First-principles data

Compound & Symmetry & Case & Method & Specific surface energy [J m⁻²] \\
\hline
β-YF3-type ytterbium trifluoride (010) & - & 6.8 Å slab & DFT-PBEsol & 0.45 \\
orthorhombic GaTaO$_4$ (gallium orthotantalate) & Pbcn, no. 60 & (010)-oriented surface, 17.4 Å slab & DFT-HSE06 & 1.15 \\